We ran a mean-field microkinetic model on r2SCAN+rVV10//rev-vdW-DF2 (worse than guessing on published processes) on ruthenium thermal ALD on a Ru(0001) substrate with [Ru(C₆H₆)(chd)] as precursor and O₂ and NH₃ as first and second co-reactants (doses: 10 Pa for 2 s then 100 Pa for 10 s then 100 Pa for 10 s, with 5 s purges, chd: 1,3-cyclohexadiene) (remark: this model missed its lab check; depends on steps whose barriers are unknown; the model has no sink for the precursor's carbon, so any that stays limits growth) and found that its lowest temperature of the ALD window (scanned from 50 to 400 °C) is 325 °C.

When thermal ALD of Rh on Rh(111) from Rh(acac)(cod), then O2, then NH3 (doses: 10 Pa for 2 s then 100 Pa for 10 s then 100 Pa for 10 s, with 5 s purges, acac: acetylacetonate, cod: 1,5-cyclooctadiene) is calculated with a mean-field microkinetic model on rev-vdW-DF2 (worse than guessing on published processes) (remark: this model missed its lab check; the model has no sink for the precursor's carbon, so any that stays limits growth; the precursor may go on decomposing, so the real window may end far lower; the film may be impure), the lowest temperature of the ALD window (scanned from 50 to 400 °C) is 175 °C.

We ran a mean-field microkinetic model on optB88-vdW//rev-vdW-DF2 (worse than guessing on published processes) on thermally driven ALD of Ir on Ir(111) with iridium 2,4-pentanedionate, Ir(C5H7O2)3, followed by N₂H₄ (doses: 10 Pa for 2 s then 100 Pa for 10 s, with 5 s purges, acac: acetylacetonate) (remark: this model missed its lab check; the model has no sink for the precursor's carbon, so any that stays limits growth) and found that its lowest temperature of the ALD window (scanned from 50 to 400 °C) is 375 °C.